Computed values

Calculations on monoclinic CrI$_4$La$_2$O$_2$ in P2$_1$/m with r2SCAN+U yield a calculated direct band gap of 1.48 eV. With HSE06, we obtain for monoclinic AlGe$_2$O$_6$Rb in C2/m a calculated direct band gap of 6.28 eV. With HSE06, we obtain for cubic OsTe$_2$ in Pa$\bar{3}$ a calculated direct band gap of 0.55 eV. With HSE06, we obtain for Cs2CuTaSe4 in C2 a calculated direct band gap of 2.98 eV and a theoretical density of 4.88 g/cm3. Calculations on monoclinic C$_2$Ca in C2/m with r²SCAN yield a calculated direct band gap of 3.33 eV. Calculations on trigonal As$_2$CuLaZn in P3m1 with HSE06 yield a calculated direct band gap of 1.08 eV. Calculations on Cs2As4O7 in C2 with HSE06 yield a calculated direct band gap of 4.86 eV. Calculations on Rb4Mg2FeCl11 in Amm2 with r2SCAN+U+rVV10 yield a calculated direct band gap of 1.10 eV. Calculations on orthorhombic Ge$_2$Te$_3$ in Fdd2 with HSE06 yield a calculated direct band gap of 1.75 eV. With r2SCAN+U, we obtain for orthorhombic Cs$_2$MnO$_3$ in Imma a calculated direct band gap of 2.72 eV. Calculations on monoclinic BrInLa$_2$Se$_4$ in C2/m with HSE06 yield a calculated direct band gap of 1.16 eV. With r²SCAN, we obtain for Li2BaSiO4 in I-42m a calculated direct band gap of 5.47 eV. Calculations on chalcopyrite Sb$_2$SiZn with HSE06 yield a calculated direct band gap of 1.29 eV, a theoretical density of 5.07 g/cm3 and a signed distance to the hull of all other phases (positive above) of 44 meV per atom. Calculations on tetragonal F$_{13}$Ga$_2$Rb$_3$Zn$_2$ in I4/mmm (no spin) with r²SCAN yield a calculated direct band gap of 3.77 eV. Calculations on cubic S$_4$Y$_2$Zn in Fd$\bar{3}$m with HSE06 yield a calculated direct band gap of 1.67 eV, a theoretical density of 3.72 g/cm3 and a signed distance to the hull of all other phases (positive above) of 56 meV per atom. With HSE06, we obtain for tetragonal Ba$_3$I$_8$Sr in I4/mmm a calculated direct band gap of 4.16 eV. With HSE06, we obtain for hexagonal AuBiK$_2$Rb$_2$ in P$\bar{6}$m2 a calculated direct band gap of 1.22 eV. With HSE06, we obtain for tetragonal F$_4$ITl in I4/mcm a calculated direct band gap of 4.46 eV. With HSE06, we obtain for Ho2TeS2 in Immm (remark: 4f levels left out) a calculated direct band gap of 2.86 eV. With HSE06, we obtain for monoclinic C$_3$H$_3$PN$_2$ in Cm a calculated direct band gap of 5.38 eV. Calculations on zincblende MgS with HSE06 yield a calculated direct band gap of 4.53 eV, a theoretical density of 2.06 g/cm3 and a signed distance to the hull of all other phases (positive above) of 22 meV per atom. In experiments on MgS (cubic, Fm-3m), the density is 2.68 g/cm³ (298 K). With HSE06, we obtain for hexagonal BiCdTe$_3$Tl in P6$_3$mc a calculated direct band gap of 1.15 eV. With r2SCAN+rVV10, we obtain for triclinic FeH$_2$NiO$_4$ in P1 a calculated direct band gap of 0.87 eV. Calculations on Cs2NaAgBr6 in I4/mmm with HSEsol yield a calculated direct band gap of 1.03 eV, a theoretical density of 4.31 g/cm3 and a signed distance to the hull of all other phases (positive above) of 94 meV per atom.